Relaxed structures from a DFT study of Mo on Si's site at the 30° Shockley partial in Si (Fd-3m)

They can include metastable forms and reference structures, such as a clean host or a free molecule. Learned potentials proposed many of the starting structures, and made any amorphous part.

The defect in the perfect supercell (MoSi575, charge +2, net moment 2 μB), relaxed in r2SCAN:
576
Lattice="20.0042 -18.8602 0 20.0042 18.8602 0 0 0 15.3993" pbc="T T T"
Si 20.005 -16.502 0
Si 22.227 -15.719 0.001
Si 15.559 -13.359 0
Si 22.228 -13.359 -0.001
Si 17.781 -12.575 0.001
Si 24.449 -12.576 0
Si 11.114 -10.215 -0.001
Si 17.782 -10.216 -0.001
Si 24.451 -10.215 -0.001
Si 13.336 -9.432 0.001
Si 20.004 -9.433 0
Si 26.673 -9.432 0
Si 13.336 -7.073 -0.001
Si 20.003 -7.073 -0.001
Si 26.656 -7.071 0.008
Si 8.891 -6.288 0.001
Si 15.558 -6.289 0
Si 22.224 -6.289 0
Si 28.875 -6.283 0.016
Si 8.892 -3.929 -0.001
Si 15.559 -3.93 -0.001
Si 22.227 -3.929 -0.001
Si 28.892 -3.925 0.001
Si 35.565 -3.927 0.002
Si 4.445 -3.145 0.001
Si 11.113 -3.145 0
Si 17.781 -3.147 0
Si 24.448 -3.145 0.001
Si 31.108 -3.125 0.016
Si 4.446 -0.786 -0.001
Si 11.114 -0.787 -0.001
Si 17.782 -0.788 -0.001
Si 24.45 -0.785 -0.001
Si 31.112 -0.769 0.01
Si 37.788 -0.784 0
Si 0.001 -0.002 0.001
Si 6.668 -0.003 0.001
Si 13.336 -0.003 0
Si 20.003 -0.003 0
Si 26.672 0 0.001
Si 33.34 0.001 0.001
Si 6.668 2.357 -0.001
Si 13.336 2.356 -0.001
Si 20.004 2.357 -0.001
Si 26.673 2.359 0
Si 33.34 2.359 0
Si 8.89 3.14 0
Si 15.559 3.138 0
Si 22.226 3.141 0
Si 28.894 3.145 0.001
Si 35.563 3.143 0.001
Si 8.891 5.498 -0.001
Si 15.56 5.496 -0.001
Si 22.227 5.501 -0.001
Si 28.895 5.503 -0.001
Si 11.113 6.283 0.001
Si 17.781 6.283 0
Si 24.449 6.285 0.001
Si 31.117 6.286 0.001
Si 11.113 8.64 0.001
Si 17.783 8.643 -0.001
Si 24.451 8.645 -0.001
Si 13.341 9.403 0.007
Si 20.005 9.427 0.001
Si 26.672 9.429 0.001
Si 20.008 11.787 0
Si 26.674 11.789 -0.001
Si 15.584 12.575 0.008
Si 22.229 12.571 0.001
Si 22.228 14.931 -0.001
Si 17.782 15.715 0.002
Si 13.382 11.754 0.073
Si 18.892 -15.719 1.926
Si 18.893 -13.359 1.924
Si 25.562 -13.359 1.924
Si 14.447 -12.574 1.926
Si 21.115 -12.577 1.926
Si 14.448 -10.216 1.924
Si 21.116 -10.216 1.924
Si 27.784 -10.216 1.924
Si 10.002 -9.431 1.925
Si 16.67 -9.433 1.925
Si 23.337 -9.433 1.925
Si 10.003 -7.072 1.924
Si 16.669 -7.073 1.924
Si 23.33 -7.072 1.927
Si 30.004 -7.074 1.926
Si 12.225 -6.288 1.925
Si 18.891 -6.29 1.925
Si 25.549 -6.287 1.932
Si 32.223 -6.283 1.944
Si 5.558 -3.928 1.924
Si 12.225 -3.93 1.924
Si 18.893 -3.931 1.924
Si 25.559 -3.927 1.926
Si 32.229 -3.926 1.926
Si 7.78 -3.145 1.926
Si 14.447 -3.146 1.925
Si 21.114 -3.146 1.925
Si 27.781 -3.143 1.926
Si 34.452 -3.144 1.927
Si 1.113 -0.785 1.925
Si 7.78 -0.786 1.924
Si 14.448 -0.787 1.924
Si 21.116 -0.786 1.924
Si 27.782 -0.782 1.926
Si 34.452 -0.785 1.925
Si 3.335 -0.002 1.926
Si 10.002 -0.003 1.926
Si 16.67 -0.005 1.925
Si 23.337 -0.002 1.925
Si 30.001 0.011 1.933
Si 36.674 -0.002 1.926
Si 3.335 2.358 1.924
Si 10.003 2.356 1.924
Si 16.671 2.354 1.924
Si 23.339 2.358 1.924
Si 30.004 2.367 1.928
Si 36.674 2.358 1.925
Si 5.557 3.142 1.925
Si 12.225 3.139 1.925
Si 18.892 3.14 1.925
Si 25.56 3.142 1.926
Si 32.228 3.144 1.926
Si 12.226 5.497 1.924
Si 18.893 5.5 1.924
Si 25.562 5.502 1.924
Si 32.229 5.502 1.925
Si 7.78 6.285 1.925
Si 14.451 6.271 1.93
Si 21.115 6.284 1.925
Si 27.783 6.287 1.926
Si 14.454 8.626 1.932
Si 21.117 8.644 1.924
Si 27.784 8.646 1.924
Si 10.002 9.428 1.925
Si 16.671 9.426 1.925
Si 23.339 9.428 1.926
Si 16.688 11.787 1.933
Si 23.341 11.788 1.925
Si 18.906 12.572 1.931
Si 25.562 12.572 1.926
Si 18.896 14.932 1.926
Si 21.117 15.715 1.926
Si 20.005 -16.502 3.849
Si 15.559 -13.359 3.849
Si 22.228 -13.359 3.849
Si 24.45 -12.576 3.85
Si 11.114 -10.215 3.849
Si 17.781 -10.217 3.849
Si 24.45 -10.215 3.849
Si 26.672 -9.431 3.85
Si 13.335 -7.073 3.849
Si 26.67 -7.071 3.85
Si 15.557 -6.29 3.85
Si 28.893 -6.288 3.85
Si 8.892 -3.929 3.849
Si 15.558 -3.931 3.849
Si 22.226 -3.929 3.85
Si 28.895 -3.928 3.849
Si 35.564 -3.929 3.85
Si 17.781 -3.148 3.849
Si 4.447 -0.785 3.85
Si 11.114 -0.787 3.849
Si 17.782 -0.789 3.848
Si 24.449 -0.784 3.85
Si 37.786 -0.786 3.85
Si 20.003 -0.004 3.85
Si 6.669 2.358 3.849
Si 13.337 2.355 3.849
Si 20.005 2.357 3.849
Si 33.34 2.358 3.85
Si 8.891 3.142 3.85
Si 22.226 3.141 3.85
Si 8.892 5.501 3.849
Si 22.228 5.501 3.849
Si 11.114 6.284 3.85
Si 11.114 8.644 3.849
Si 17.783 8.643 3.849
Si 24.451 8.645 3.849
Si 13.336 9.427 3.849
Si 26.675 11.789 3.849
Si 22.229 14.932 3.85
Si 22.227 -15.719 3.85
Si 17.781 -12.576 3.85
Si 13.336 -9.432 3.85
Si 20.003 -9.434 3.85
Si 20 -7.073 3.85
Si 8.892 -6.288 3.85
Si 22.221 -6.289 3.852
Si 4.447 -3.145 3.851
Si 11.114 -3.146 3.85
Si 24.447 -3.144 3.851
Si 31.117 -3.142 3.851
Si 31.116 -0.783 3.851
Si 0 -0.003 3.851
Si 6.669 -0.001 3.85
Si 13.336 -0.004 3.85
Si 26.671 0 3.852
Si 33.339 -0.001 3.851
Si 26.672 2.36 3.85
Si 15.56 3.134 3.852
Si 28.892 3.148 3.853
Si 35.562 3.141 3.851
Si 15.563 5.492 3.853
Si 28.894 5.506 3.851
Si 17.782 6.282 3.85
Si 24.45 6.285 3.85
Si 31.117 6.286 3.851
Si 20.005 9.427 3.851
Si 26.673 9.43 3.85
Si 13.337 11.787 3.859
Si 20.013 11.787 3.854
Si 15.56 12.572 3.85
Si 22.233 12.571 3.853
Si 17.782 15.714 3.851
Si 18.892 -15.72 5.775
Si 18.893 -13.36 5.774
Si 25.562 -13.358 5.774
Si 14.447 -12.576 5.775
Si 21.115 -12.577 5.775
Si 14.447 -10.216 5.774
Si 21.116 -10.216 5.774
Si 27.784 -10.215 5.774
Si 10.002 -9.431 5.775
Si 16.669 -9.433 5.775
Si 23.337 -9.433 5.775
Si 10.003 -7.072 5.774
Si 16.667 -7.074 5.774
Si 23.336 -7.072 5.774
Si 30.005 -7.072 5.774
Si 12.225 -6.289 5.775
Si 18.888 -6.29 5.775
Si 25.558 -6.288 5.775
Si 32.226 -6.287 5.775
Si 5.559 -3.928 5.774
Si 12.225 -3.93 5.774
Si 18.892 -3.931 5.774
Si 25.561 -3.928 5.774
Si 32.228 -3.927 5.774
Si 7.78 -3.145 5.775
Si 14.447 -3.147 5.775
Si 21.113 -3.146 5.775
Si 27.784 -3.145 5.775
Si 34.451 -3.145 5.776
Si 1.112 -0.785 5.774
Si 7.781 -0.785 5.774
Si 14.448 -0.789 5.774
Si 21.115 -0.786 5.774
Si 27.783 -0.785 5.775
Si 34.451 -0.786 5.774
Si 3.334 -0.002 5.775
Si 10.003 -0.002 5.775
Si 16.671 -0.008 5.774
Si 23.336 -0.002 5.775
Si 30.005 0.001 5.776
Si 36.674 -0.003 5.776
Si 16.673 2.349 5.773
Si 3.335 2.358 5.774
Si 10.003 2.357 5.774
Si 23.338 2.359 5.774
Si 30.005 2.36 5.775
Si 36.674 2.357 5.774
Si 5.557 3.141 5.775
Si 12.225 3.14 5.775
Si 18.893 3.139 5.775
Si 25.559 3.143 5.776
Si 32.228 3.142 5.776
Si 12.226 5.5 5.773
Si 18.895 5.499 5.774
Si 25.561 5.503 5.774
Si 32.229 5.502 5.774
Si 7.78 6.285 5.775
Si 14.448 6.282 5.774
Si 21.116 6.283 5.775
Si 27.782 6.289 5.776
Si 14.449 8.642 5.773
Si 21.118 8.643 5.774
Si 27.784 8.648 5.775
Si 10.002 9.429 5.774
Si 16.67 9.427 5.775
Si 23.34 9.428 5.775
Si 16.671 11.787 5.774
Si 23.345 11.788 5.774
Si 18.895 12.571 5.775
Si 25.565 12.572 5.775
Si 18.894 14.931 5.774
Si 21.116 15.714 5.775
Si 20.005 -16.503 7.699
Si 22.227 -15.719 7.7
Si 15.558 -13.36 7.699
Si 22.227 -13.359 7.699
Si 17.78 -12.577 7.7
Si 24.449 -12.576 7.7
Si 11.114 -10.215 7.699
Si 17.781 -10.217 7.699
Si 24.45 -10.215 7.699
Si 13.336 -9.432 7.7
Si 20.003 -9.434 7.7
Si 26.672 -9.432 7.699
Si 13.335 -7.073 7.699
Si 20 -7.073 7.698
Si 26.67 -7.071 7.698
Si 8.892 -6.288 7.701
Si 15.557 -6.29 7.701
Si 22.22 -6.289 7.697
Si 28.893 -6.289 7.7
Si 8.892 -3.929 7.699
Si 15.558 -3.931 7.699
Si 22.225 -3.929 7.698
Si 28.895 -3.928 7.7
Si 35.564 -3.929 7.699
Si 4.446 -3.145 7.7
Si 11.114 -3.146 7.7
Si 17.78 -3.148 7.7
Si 24.447 -3.145 7.699
Si 31.117 -3.143 7.7
Si 4.447 -0.785 7.699
Si 11.114 -0.787 7.699
Si 17.782 -0.789 7.699
Si 24.448 -0.784 7.699
Si 31.116 -0.783 7.699
Si 37.786 -0.786 7.7
Si 0 -0.003 7.7
Si 6.669 -0.002 7.7
Si 13.336 -0.004 7.7
Si 20.003 -0.004 7.7
Si 26.67 0 7.7
Si 33.339 -0.001 7.701
Si 6.669 2.358 7.699
Si 13.337 2.354 7.698
Si 20.004 2.357 7.699
Si 26.672 2.36 7.699
Si 33.34 2.358 7.699
Si 8.891 3.141 7.7
Si 15.561 3.134 7.697
Si 22.226 3.141 7.7
Si 28.892 3.147 7.699
Si 35.562 3.141 7.7
Si 8.892 5.501 7.699
Si 15.563 5.491 7.694
Si 22.228 5.501 7.699
Si 28.894 5.505 7.698
Si 11.114 6.284 7.7
Si 17.782 6.282 7.699
Si 24.449 6.285 7.701
Si 31.117 6.286 7.7
Si 11.114 8.643 7.698
Si 17.783 8.643 7.698
Si 24.451 8.645 7.7
Si 13.337 9.426 7.7
Si 20.005 9.426 7.699
Si 26.672 9.43 7.701
Si 13.337 11.787 7.689
Si 20.013 11.787 7.695
Si 26.675 11.789 7.7
Si 15.56 12.572 7.7
Si 22.233 12.571 7.698
Si 22.229 14.932 7.699
Si 17.782 15.714 7.7
Si 18.892 -15.72 9.625
Si 18.893 -13.36 9.624
Si 25.562 -13.359 9.623
Si 14.447 -12.575 9.625
Si 21.114 -12.577 9.625
Si 14.447 -10.216 9.624
Si 21.115 -10.217 9.623
Si 27.784 -10.216 9.623
Si 10.002 -9.431 9.626
Si 16.669 -9.433 9.625
Si 23.337 -9.433 9.624
Si 10.003 -7.072 9.624
Si 16.669 -7.074 9.624
Si 23.33 -7.073 9.62
Si 30.004 -7.075 9.621
Si 12.225 -6.289 9.626
Si 18.891 -6.291 9.625
Si 25.549 -6.287 9.617
Si 32.223 -6.284 9.605
Si 5.558 -3.928 9.624
Si 12.225 -3.93 9.624
Si 18.892 -3.931 9.624
Si 25.558 -3.927 9.622
Si 32.23 -3.926 9.623
Si 7.779 -3.145 9.625
Si 14.447 -3.146 9.625
Si 21.114 -3.146 9.625
Si 27.781 -3.143 9.625
Si 34.452 -3.144 9.625
Si 1.113 -0.785 9.624
Si 7.78 -0.786 9.624
Si 14.447 -0.788 9.624
Si 21.115 -0.786 9.624
Si 27.782 -0.783 9.623
Si 34.452 -0.785 9.624
Si 3.334 -0.002 9.625
Si 10.002 -0.003 9.625
Si 16.67 -0.005 9.625
Si 23.337 -0.002 9.625
Si 30.001 0.01 9.619
Si 36.674 -0.002 9.626
Si 3.335 2.358 9.624
Si 10.003 2.356 9.623
Si 16.671 2.354 9.623
Si 23.338 2.358 9.624
Si 30.004 2.366 9.622
Si 36.674 2.357 9.624
Si 5.557 3.141 9.625
Si 12.225 3.139 9.624
Si 18.892 3.14 9.625
Si 25.56 3.142 9.626
Si 32.228 3.143 9.625
Si 12.226 5.496 9.622
Si 18.893 5.5 9.623
Si 25.561 5.502 9.624
Si 32.229 5.502 9.624
Si 7.78 6.284 9.625
Si 14.452 6.27 9.618
Si 21.115 6.284 9.625
Si 27.783 6.287 9.626
Si 14.454 8.625 9.614
Si 21.117 8.644 9.624
Si 27.784 8.646 9.624
Si 10.002 9.427 9.624
Si 16.671 9.426 9.624
Si 23.338 9.428 9.625
Si 16.687 11.787 9.615
Si 23.341 11.788 9.624
Si 18.905 12.571 9.62
Si 25.562 12.572 9.626
Si 18.896 14.931 9.624
Si 21.117 15.714 9.625
Si 20.005 -16.502 11.549
Si 22.227 -15.72 11.55
Si 15.559 -13.359 11.549
Si 22.227 -13.359 11.548
Si 24.449 -12.576 11.549
Si 11.114 -10.216 11.549
Si 17.782 -10.216 11.549
Si 24.45 -10.216 11.548
Si 20.004 -9.433 11.55
Si 26.672 -9.432 11.549
Si 13.336 -7.073 11.549
Si 20.003 -7.073 11.549
Si 26.656 -7.071 11.539
Si 22.224 -6.289 11.55
Si 28.875 -6.284 11.533
Si 8.891 -3.929 11.549
Si 15.558 -3.931 11.549
Si 22.226 -3.929 11.549
Si 28.892 -3.926 11.549
Si 35.565 -3.927 11.547
Si 17.78 -3.147 11.55
Si 24.448 -3.145 11.55
Si 31.108 -3.127 11.535
Si 4.446 -0.786 11.549
Si 11.114 -0.787 11.549
Si 17.782 -0.788 11.549
Si 24.45 -0.785 11.549
Si 31.112 -0.771 11.541
Si 37.787 -0.785 11.549
Si 6.668 -0.003 11.55
Si 13.336 -0.003 11.55
Si 20.003 -0.003 11.55
Si 6.668 2.356 11.549
Si 13.336 2.355 11.549
Si 20.004 2.357 11.549
Si 26.672 2.359 11.549
Si 33.34 2.358 11.549
Si 8.89 3.139 11.549
Si 15.559 3.138 11.549
Si 8.891 5.498 11.548
Si 15.56 5.496 11.548
Si 22.227 5.501 11.549
Si 28.895 5.503 11.549
Si 11.113 6.283 11.548
Si 17.781 6.283 11.549
Si 11.113 8.64 11.546
Si 17.783 8.642 11.548
Si 24.451 8.645 11.549
Si 13.342 9.402 11.539
Si 20.004 9.427 11.55
Si 13.382 11.753 11.475
Si 20.008 11.787 11.549
Si 26.674 11.789 11.549
Si 15.584 12.575 11.542
Si 22.228 14.931 11.549
Si 17.782 15.715 11.549
Si 17.781 -12.576 11.55
Si 13.336 -9.432 11.55
Si 8.891 -6.288 11.55
Si 15.558 -6.29 11.55
Si 4.445 -3.146 11.55
Si 11.113 -3.145 11.55
Si 0 -0.002 11.55
Si 26.671 0 11.55
Si 33.34 0 11.55
Si 22.226 3.141 11.55
Si 28.894 3.144 11.551
Si 35.563 3.143 11.55
Si 24.449 6.285 11.55
Si 31.117 6.286 11.55
Si 26.672 9.429 11.55
Si 22.229 12.571 11.55
Si 18.895 -15.715 13.475
Si 18.895 -13.357 13.474
Si 25.556 -13.366 13.473
Si 14.447 -12.575 13.475
Si 21.116 -12.575 13.475
Si 14.448 -10.216 13.474
Si 21.117 -10.215 13.473
Si 27.774 -10.232 13.473
Si 10.002 -9.431 13.475
Si 16.67 -9.433 13.475
Si 23.339 -9.432 13.475
Si 10.003 -7.072 13.474
Si 16.669 -7.074 13.474
Si 23.338 -7.072 13.473
Si 29.917 -7.105 13.473
Si 12.224 -6.289 13.475
Si 18.891 -6.29 13.475
Si 25.559 -6.287 13.474
Mo 32.228 -6.292 13.473
Si 5.558 -3.928 13.474
Si 12.225 -3.93 13.474
Si 18.892 -3.93 13.473
Si 25.56 -3.927 13.474
Si 32.228 -3.84 13.475
Si 7.78 -3.145 13.475
Si 14.447 -3.146 13.475
Si 21.114 -3.146 13.475
Si 27.782 -3.143 13.475
Si 34.47 -3.128 13.475
Si 1.111 -0.787 13.474
Si 7.78 -0.786 13.474
Si 14.448 -0.788 13.473
Si 21.116 -0.786 13.473
Si 27.784 -0.784 13.474
Si 34.462 -0.772 13.475
Si 3.332 -0.005 13.475
Si 10.002 -0.002 13.475
Si 16.67 -0.005 13.475
Si 23.337 -0.002 13.475
Si 30.005 0.001 13.475
Si 36.682 0.008 13.475
Si 3.332 2.355 13.474
Si 10.003 2.357 13.473
Si 16.671 2.354 13.473
Si 23.338 2.358 13.474
Si 30.006 2.36 13.474
Si 36.678 2.364 13.474
Si 5.553 3.136 13.475
Si 12.225 3.142 13.474
Si 18.892 3.14 13.475
Si 25.56 3.142 13.475
Si 32.228 3.143 13.475
Si 12.225 5.5 13.473
Si 18.893 5.5 13.473
Si 25.561 5.502 13.474
Si 32.229 5.501 13.474
Si 7.773 6.273 13.474
Si 14.449 6.281 13.474
Si 21.115 6.284 13.475
Si 27.783 6.287 13.475
Si 14.451 8.638 13.473
Si 21.117 8.644 13.474
Si 27.784 8.646 13.474
Si 9.993 9.404 13.474
Si 16.671 9.426 13.474
Si 23.338 9.428 13.475
Si 16.675 11.784 13.474
Si 23.341 11.788 13.474
Si 18.895 12.57 13.475
Si 25.562 12.572 13.475
Si 18.892 14.93 13.474
Si 21.114 15.713 13.475
